Calculated properties

crystal & space group & system & functional & remark & result \\
\hline
H-covered Si(001)-2×1 & - & neutral Ga atom on Si's site, 2.36 nm² cell & r²SCAN+rVV10 & - & Hirshfeld charge of the Ga atom (in the top atomic layer) 0.07 e; Hirshfeld charge of the Ga atom (in the third atomic layer (between the dimer rows)) 0.01 e; Hirshfeld charge of the Ga atom (in the third atomic layer (under a dimer row)) -0.01 e; Hirshfeld charge of the Ga atom (in the fourth atomic layer (under a dimer row)) -0.01 e; Hirshfeld charge of the Ga atom (in the sixth atomic layer) -0.01 e; Hirshfeld charge of the Ga atom (in the top atomic layer, without that site's H) 0.13 e \\
TiN & Fm-3m & (335) surface, unreconstructed, vicinal to Ti-ended (111), second lowest-energy edge termination in PBEsol at midway chemical potentials, whose least coordinated atom is Ti with 3 neighbours, with 0.33 more N atoms per period than the crystal and its terraces would have & RPBE on rescaled PBEsol geometries & not checked against measurements & surface energy γ (chemical potentials midway between the pure elements' limits) 2.81 J m⁻² \\
Mo3Si & Pm-3n & Zn incorporated on the Mo sublattice & r²SCAN & - & partial charge on zinc from Bader analysis 0.20 e; Zn magnetic moment 0 μ_B; relaxation volume 0.0 Å^3; shortest Zn-Mo interatomic distance 2.47 angstrom; shortest Zn-Si interatomic distance 2.71 angstrom \\
clean GaAs(110) & - & Al atom (bonded to O and 2 C, and to As of the surface) of intact adsorbed AlMe2(OiPr), at a coverage of 0.74/nm² & r²SCAN ΔSCF on r²SCAN+rVV10 geometries & its lab check passed, but had no case like this; its calibration, in a metal, may not carry over & Al 2p3/2 core ionization energy (relative to the vacuum level of the surface with no adsorbate, calibrated using one experimental peak) 78.08 eV \\
gas-phase reaction Os(CO)5 → Os(CO)4 + CO & - & - & r²SCAN-D4//PBE0-D3(BJ) & this method missed its lab check & bond dissociation energy at 298 K (as an enthalpy) 174.5 kJ/mol \\
WSi2 & I4/mmm & isolated 4.09 nm thick (110) slab, conduction along [1-10] at 300 K, 18 atomic planes thick & RPBE on rescaled r²SCAN geometries & not checked against measurements & ballistic conductance divided by width (G_b/W) 12.4 G₀/nm; specific ballistic conductance G_b/A 0.232 ×10¹⁵ S/m²; per-area ballistic conductance ratio (G/A)/(G/A)_bulk 1.75; bulk-normalized conductivity (CRTA, same τ as bulk) 0.959 \\
alpha-Al2O3 & - & Be incorporated on the Al sublattice, charge +2, spin 3/2, about C3 symmetry, nucleus: Al with 6 O at 1.85 to 1.97 Å, 1.92 Å from the atom with the most spin, mean of 3 alike & PBEsol on HSE06 geometries & the sign means little, as η is near 1 & ²⁷Al C_Q -2.49 MHz \\
amorphous In-Ga-Zn oxide (In:Ga:Zn = 2:1:2) & - & Ga atom (bonded to 5 O; 3.57 Å from the defect) at an O vacancy holding one H (charge +1; as H on metal; the missing O was bonded to 2 In and 1 Ga; nearest metals In at 2.0 Å, Ga at 2.0 Å, In at 2.1 Å, Ga at 3.2 Å and Zn at 3.6 Å) & r²SCAN & not checked against measurements; a learned potential made the glass; includes a lasting rearrangement of the glass; without the cell's charged background, about 0.2 eV higher per unit of positive charge; with the core hole its sign may differ & Ga 1s binding energy shift without final-state effects, relative to the Ga average in the defect-free film -0.02 eV; Ga 1s binding energy shift in the initial-state approximation, relative to the same atom without the defect -0.14 eV \\
Si(110), with one H on each top Si atom & - & etch step (*Si)Si(OH)3 + HF(g) → *SiH + SiF(OH)3(g) (HF breaking the last Si-Si back bond; once the site has reacted with 2 H2O), 1.25 nm² cell & HSE06-D3(BJ)//r²SCAN+rVV10 & its k-points omit Γ, so the gap may be too wide & calculated electronic gap of the starting thin slab model, counting surface states 2.50 eV; position of the slab's highest filled level prior to reaction, with the vacuum level set to zero -5.47 eV; energy of the lowest unoccupied state of the initial slab, referenced to vacuum -2.96 eV; calculated gap between the highest occupied and lowest unoccupied levels of the thin slab at the TS, including surface states 2.18 eV \\
monoclinic ZrO2 & P21/c & Ga on Zr's site next to Sc on Zr's site, charge -1, spin 1/2, about C1 symmetry, nucleus: Zr with 7 O at 2.05 to 2.28 Å, 2.28 Å from the atom with the most spin & HSE & this charge is never the stable one; the isotropic part is numerically unsure by about 3 MHz; the isotropic part lacks core polarization & ⁹¹Zr isotropic hyperfine coupling constant 9.93 MHz \\
α-cristobalite SiO2(101) surface with 4.9 single silanol groups per nm² & - & band of the bend of OH bonded to Si (mixed with the Si-O stretch of OH bonded to Si; motion of the slab's own bonds; the higher in wavenumber of 2 such; 2 modes per cell) at the reacting site before the step O-SiMe3* + SiCl4 → O-SiCl3* + SiMe3Cl (earlier: SiMe3(NMe2) binds at O-H and loses NMe2 as HNMe2), supercell cross-section 1.6 nm² & r²SCAN+rVV10 & such values missed their lab check in r2SCAN+rVV10 & lowest harmonic frequency in the band 964 cm^-1; harmonic frequency ω of the band's highest-frequency mode 984 cm^-1 \\
SiF2I2/MoSi2(110) (tetragonal phase, Mo/Si-terminated) & - & - & r²SCAN+rVV10//rev-vdW-DF2 & the same calculation in rev-vdW-DF2 missed its lab check & E_ads (negative if bound) -2.10 eV; formation energy ΔE_f with respect to gaseous HF, SiH4, HI and H2 -6.09 eV \\
In-Ga-O in the amorphous phase (In:Ga at. ratio 1:1) & - & 11 O atoms (those within 4 Å of the defect) at an O vacancy (charge +2; the missing O was bonded to 2 In and 1 Ga; nearest metals In at 2.3 Å, In at 2.4 Å, Ga at 3.3 Å, In at 3.4 Å and In at 3.6 Å) & r²SCAN & not checked against measurements; a learned potential made the glass; without the cell's charged background, about 0.2 eV higher per unit of positive charge & average O 1s XPS binding-energy shift (initial-state approximation, referenced to the same atoms without the defect) 0.13 eV \\
Ni2Si & Pnma & Mn diffusing interstitially, lattice constants ordered as b < a < c & r²SCAN & - & Bader charge on Mn at the saddle point 0.35 e; local magnetic moment on Mn in the transition state 2.84 μ_B; relaxation volume ΔV_rel at the transition state 21.1 Å^3; shortest Mn–Ni separation in the transition-state geometry 2.15 angstrom; shortest Mn–Si separation in the transition-state geometry 2.15 angstrom \\
zinc blende ZnO with Li on 4.17% of the cation sites and B on 4.17% of the cation sites & - & stress-free, one quasi-random Zn44Li2B2O48 cell & r²SCAN+rVV10 & - & Zn effective coordination number 3.9; mean bond length at Zn sites 1.962 angstrom; B effective coordination number 4.0; mean bond length at B sites 1.514 angstrom; Li effective coordination number 3.8; mean bond length at Li sites 1.933 angstrom \\
Zr at the Σ11 (113)[1-10] symmetric tilt grain boundary in bcc Mo & - & one impurity atom per 0.99 nm² & GGA-PBEsol & the same calculation in r2SCAN missed its lab check & lowest segregation energy, referenced to a substitutional site in bulk Mo (negative values favour segregation) -1.49 eV \\